CaO6Pb2Pt in Cmmm, +4.5% axial strain in the [100] direction by DFT-r2SCAN (remark: without LO-TO splitting) -> ω_max(Γ) 606 1/cm
Al3As6Ga4P in R3m, -3% axial strain in the [0001] direction by DFT-r2SCAN (remark: without LO-TO splitting) -> ω_max(Γ) 418 1/cm
Pb2SeSn2Te3 in R3m by MACE-MPA-0 (machine-learned potential) (remark: without LO-TO splitting) -> ω_max(Γ) 150 1/cm
I2O2Sr2Zn in C2/m by AM05 (remark: without LO-TO splitting) -> ω_max(Γ) 639 1/cm